crystal  symmetry  case  theory  result  experimental value
Sr3OI3Br  P-1  -  r2SCAN+rVV10  density 4.71 g/cm³; cohesive energy 4.14 eV/atom  -
SrNI  C2/m  -  DFT-r2SCAN  density 4.27 g/cm³; energy above competing phases 92 meV/atom; cohesive energy 3.81 eV/atom; states at Fermi level 0.24 per eV per atom  -
Br3NaNb2O4  Cmm2  -  DFT-r2SCAN  density 3.85 g/cm³; energy above competing phases 54 meV/atom; cohesive energy 5.12 eV/atom  -
TlBCl4  I41/a  -  DFT-r2SCAN  density 3.72 g/cm³; energy above competing phases 38 meV/atom; cohesive energy 3.38 eV/atom  -
B2Ca3N4  Pm-3m  -  DFT-r2SCAN  density 2.59 g/cm³; energy above competing phases 27 meV/atom; cohesive energy 5.53 eV/atom  B2Ca3N4 (β, cubic, Im-3m): density 2.511 g/cm³ (calculated from X-ray cell)
CuKNa2O2  I4mm  -  DFT-r2SCAN  density 2.98 g/cm³; energy above competing phases 7 meV/atom; cohesive energy 3.33 eV/atom  -
Fe2HgS2  I4/mmm  -  DFT-PBEsol  density 6.57 g/cm³; states at Fermi level 0.47 per eV per atom  -
P2SiZn  Pna21  -  DFT-r2SCAN  density 3.41 g/cm³; energy above competing phases 8 meV/atom; cohesive energy 3.62 eV/atom  P2SiZn (I-42d): density 3.39 g/cm³ (X-ray)
BHS  R3m  -  r2SCAN+rVV10  density 1.90 g/cm³; energy above competing phases 34 meV/atom; cohesive energy 4.29 eV/atom  -
Cu2NaO4V  I-42m  -  DFT-r2SCAN  density 4.56 g/cm³; energy above competing phases 66 meV/atom; cohesive energy 4.80 eV/atom  -
BO3Sb  P21/c  -  DFT-r2SCAN  density 4.17 g/cm³; energy above competing phases 53 meV/atom; cohesive energy 5.39 eV/atom  -
Br2Ga  Pnna  -  r2SCAN+rVV10  density 4.15 g/cm³; energy above competing phases 21 meV/atom; cohesive energy 2.82 eV/atom  Br2Ga (phase not stated): density 3.471 g/cm³
AlCd2Li2  R-3m  -  DFT-r2SCAN  density 4.95 g/cm³; energy above competing phases 26 meV/atom; cohesive energy 1.97 eV/atom; states at Fermi level 0.19 per eV per atom  -
perovskite H3PdSr  -  NM calculation  DFT-r2SCAN  density 5.85 g/cm³; cohesive energy 3.16 eV/atom; states at Fermi level 0.129 per eV per atom  -
CaMoB4  Cmmm  -  DFT-r2SCAN  density 4.69 g/cm³; cohesive energy 5.81 eV/atom; states at Fermi level 0.201 per eV per atom  -
NiAsP  Cc  -  DFT-r2SCAN  density 5.63 g/cm³; energy above competing phases 79 meV/atom; cohesive energy 3.91 eV/atom  -
F3PbTl  R3c  -  rev-vdW-DF2  density 7.71 g/cm³  -
CuMgPd2  I4/mmm  -  DFT-r2SCAN  density 8.80 g/cm³; energy above competing phases -11 meV/atom; cohesive energy 3.93 eV/atom; states at Fermi level 0.22 per eV per atom  -
BaIr4Y  F-43m  -  DFT-r2SCAN  density 14.50 g/cm³; energy above competing phases 198 meV/atom; cohesive energy 6.19 eV/atom; states at Fermi level 1.05 per eV per atom  -
CuIn4  Im-3m  -  DFT-r2SCAN  density 7.17 g/cm³; cohesive energy 2.66 eV/atom; states at Fermi level 0.408 per eV per atom  -
F6HgIn2Nb  R-3  -  r2SCAN+rVV10  density 6.00 g/cm³; energy above competing phases 55 meV/atom; cohesive energy 4.19 eV/atom; states at Fermi level 0.17 per eV per atom  -
CuLi2P  F-43m  -  DFT-r2SCAN  density 3.80 g/cm³; cohesive energy 3.17 eV/atom  -
CFO3Rb3  R-3c  -  DFT-r2SCAN  density 3.72 g/cm³; energy above competing phases 6 meV/atom; cohesive energy 4.53 eV/atom  -
AuBaSb  P63/mmc  -  DFT-r2SCAN  density 8.06 g/cm³; cohesive energy 3.75 eV/atom; states at Fermi level 0.03 per eV per atom  -